First-principles data

Formula; Symmetry; System; Functional; Remark; E_form [eV]
monoclinic BeZn3SeTe3; No. 8; neutral selenium vacancy, 32-atom cell, from the pure elements; DFT (PBEsol); -; 3.55
rhombohedral BaHf4S8; No. 166; neutral argon in an interstitial position, 26-atom cell, from the pure elements; PET-OMat-S (machine-learned potential); -; 0.58
orthorhombic ZrCoSi3; No. 65; neutral cobalt vacancy, 50-atom cell, from the pure elements; DFT (PBEsol); -; 1.63
orthorhombic Fe5Ga3; No. 65; neutral iron vacancy (site 1 of 3), 32-atom cell, Fe-rich; r2SCAN meta-GGA; -; 1.47
coldwellite (Pd3Ag2S); -; neutral sulfur on the palladium site, 24-atom cell, from the pure elements; BLYP; doubtful: it includes the strain energy of another functional's geometry; 1.65
tetragonal AuAg12In2Sn; No. 99; neutral silver vacancy (site 8 of 8), 32-atom cell, from the pure elements; N12; doubtful: it includes the strain energy of another functional's geometry; 0.96
Ag6InGa8; R-3; neutral Ag-on-Ga antisite (9-fold site), 30-atom cell, from the pure elements; DFT (PBEsol); -; 0.08
monoclinic Lu2ZnO4; No. 12; neutral interstitial lutetium, 28-atom cell, from the pure elements; HSE06 hybrid DFT; -; -0.49
cubic BeO; No. 223; neutral beryllium vacancy, 48-atom cell, O-rich; MACE-MPA-0 (machine-learned potential); -; -0.62
rhombohedral SnSTe; No. 160; neutral sulfur vacancy (site 1 of 2), 24-atom cell, from the pure elements; PET-OMat-S (machine-learned potential); -; 0.76
tetragonal ScAg8; No. 139; neutral interstitial scandium, 27-atom cell, Ag-rich; OFR2; doubtful: it includes the strain energy of another functional's geometry; 3.91
monoclinic Pt4S4Se3Te; No. 6; neutral sulfur on the platinum site (site 2 of 4), 24-atom cell, from the pure elements; HSE06+D3(BJ); doubtful: it includes the strain energy of another functional's geometry; 2.79
LaCuCdAs2; P3m1; neutral La vacancy, 45-atom cell, from the pure elements; DFT (PBEsol); doubtful; 5.08
tetragonal Zr4AuGa; No. 124; neutral interstitial gold, 24-atom cell, from the pure elements; DFT (PBEsol); -; 1.90
rhombohedral Ba2AuO2Br; No. 166; neutral gold on the bromine site, 24-atom cell, from the pure elements; DFT (PBEsol); -; 3.54
triclinic Sr2Ca3Zn2; No. 2; neutral calcium vacancy (4-fold site), 35-atom cell, from the pure elements; rev-vdW-DF2; doubtful: it includes the strain energy of another functional's geometry; 1.17
WMoSeTe3; -; neutral tungsten vacancy in a sheet, 36-atom cell, from the pure elements; rMS-RPBEl; doubtful: it includes the strain energy of another functional's geometry; 3.76
trigonal TiSnSSe3; No. 156; neutral selenium on the sulfur site (next to 3 Ti), 36-atom cell, from the pure elements; HSE06+D3(BJ); doubtful: it includes the strain energy of another functional's geometry; 0.31
tetragonal Nb5Pd2; No. 139; neutral palladium on the niobium site (next to 9 Nb and 5 Pd), 35-atom cell, Nb-rich; HSE06 hybrid DFT; doubtful: it includes the strain energy of another functional's geometry; 1.25
cubic RhCoAl2; No. 225; neutral rhodium on the aluminum site, 32-atom cell, from the pure elements; MS-B86bl; -; 2.75
WMoSe4; R3m; neutral Mo vacancy, 24-atom cell, from the pure elements; r2SCAN+rVV10; -; 5.64
tetragonal GaAl5P6; No. 115; neutral gallium on the aluminum site (site 3 of 3), 48-atom cell, from the pure elements; DFT-LDA; doubtful: it includes the strain energy of another functional's geometry; 0.40
Zr3Ru2Si4; C2/m; neutral Si vacancy (9-fold site), 27-atom cell, from the pure elements; DFT (PBEsol); -; 3.45
tetragonal CoTi2Si2; No. 127; neutral titanium vacancy, 30-atom cell, from the pure elements; HSE06 hybrid DFT; doubtful: it includes the strain energy of another functional's geometry; 3.29